Computed values

cubic Li3Mg [Pm-3m] by LDA (remark: without LO-TO splitting) -> highest-frequency Γ mode without LO–TO splitting 382 cm⁻¹